First-principles data

AuInSn<sub>2</sub> [P4/mmm, no. 123] was studied in DFT-PBEsol, where its second-order elastic constant C<sub>44</sub> equals 16.49 GPa, its direction-averaged Drude plasma frequency equals 7.720 eV, its free-carrier plasma energy in the ab plane equals 8.045 eV, its free-carrier plasma energy in the c direction equals 7.024 eV, its direction-averaged ρλ equals 9.705 10⁻¹⁶ Ω m² and its ρλ figure of merit for basal-plane transport equals 9.267 10⁻¹⁶ Ω m².

CuAu-ordered CuGaS2 [P-4m2] was studied in DFT (LDA), where its wavenumber of the lowest-lying optical phonon at the Brillouin zone centre (negative if imaginary) equals 88.61 cm^-1.